substitutional Ir at the Mo site 3.1 Å below the Si-terminated (112) surface of tetragonal MoSi2 by rev-vdW-DF2 => height of Ir above the clean surface's top atoms -3.15 Å, displacement of Ir from the lattice site 0.08 Å, distance from Ir to the nearest Si 2.57 Å, distance from Ir to the nearest Mo 3.12 Å, Bader charge of Ir -1.22 e, largest displacement of a host atom 0.24 Å
one Ir atom replacing one Si atom 3.1 Å under the Si-terminated (111) face of TiSi2 in the C54 structure, lattice constants ordered a < b < c by rev-vdW-DF2 (remark: the clean surface is partly reconstructed) => height of Ir above the clean surface's top atoms -3.04 Å, displacement of Ir from the lattice site 0.13 Å, distance from Ir to the nearest Si 2.51 Å, distance from Ir to the nearest Ti 2.63 Å, Bader charge of Ir -1.43 e, largest displacement of a host atom 0.21 Å